MnCo2Ga3 (space group P4/mmm) (-3.6% biaxial strain in the (110) plane, other dimensions held) was studied in PET-OMat-S (machine-learned potential), where its lowest optical phonon frequency at Γ (imaginary shown as negative) equals 112.4 cm⁻¹.
Sr2ZnGa3 (space group Cm) was studied in DFT-PBEsol, where its lowest optical phonon frequency at Γ (imaginary shown as negative) equals 77.49 cm⁻¹, its dimensionless electron–phonon coupling λ$_{el}$-ph equals 0.358 and its electron mean free path λ (300 K) equals 6.892 nm.
InRh$_2$NiC (space group P4/mmm, no. 123) was studied in DFT-PBEsol, where its lowest optical phonon frequency at Γ (imaginary shown as negative) equals 104.2 cm⁻¹.
Within DFT-PBEsol, La$_2$CoNiO$_6$ (space group R$\bar{3}$, no. 148) (remark: doubtful) is found to have a lowest optical phonon frequency at Γ (imaginary shown as negative) of 60.84 cm⁻¹.